Simulation summary

| crystal | system | functional | remark | result |
|---|---|---|---|---|
| a-InGaZnO (In:Ga:Zn = 2:1:1) | O atom (bonded to 2 In and 1 Ga; 2.97 Å from the defect) at an O vacancy (charge 0; the missing O was bonded to 1 In and 2 Ga; nearest metals In at 1.6 Å, Ga at 1.7 Å, Ga at 2.2 Å, Zn at 3.4 Å and Zn at 3.5 Å) | DFT-r2SCAN | such values missed their lab check; a learned potential made the glass | NQCC C_Q for ¹⁷O 5.01 MHz; electric field gradient asymmetry parameter 0.14 |
| reaction Ni(iPr-dad)2* → Ni(iPr-dad)* + iPr-dad* on Ni/Si-terminated NiSi(111) precovered with 1.3 N(CH3)2 per nm² | 1.54 nm² cell, iPr-dad: 1,4-diisopropyl-1,4-diazabutadiene | harmonic transition-state theory on optB88-vdW//rev-vdW-DF2 | the same calculation in rev-vdW-DF2 missed its lab check on clean surfaces' barriers; the barrier may be too high, as the path starts above the reactants' lowest state; DFT didn't follow the whole path; may be too fast, as any rise to the separated fragments isn't counted | log₁₀ of the forward rate constant kf (s⁻¹) at 200 °C 3.4; log₁₀ of the forward rate constant kf (s⁻¹) at 300 °C 4.9; log₁₀ of the forward rate constant kf (s⁻¹) at 400 °C 5.9 |